Calculated properties

(110)-oriented Ir₄Ni₅ surface (space group #139), 5.5 Å thick film by PBEsol → density of states within about 0.2 eV of the Fermi energy 1.854 states/eV per atom